Task: estimate the optB88-vdW//r2SCAN+rVV10 result for the reaction Hf(NMe2)4 → C8H23HfN4* + H* (by C-H scission; Hf(NMe2)4 = tetrakis(dimethylamido)hafnium) at a full inhibitor layer of C6H6 (bound by C6H6 → C6H5* + ½ H2; 2.7 per nm²) on clean (110) surface of tungsten (lateral cell area: 1.48 nm²) (remark: not checked against measurements; a product has no bond to the surface, and might desorb).
Answer: final-state energy with products adsorbed, relative to reactants at infinite separation 0.07 eV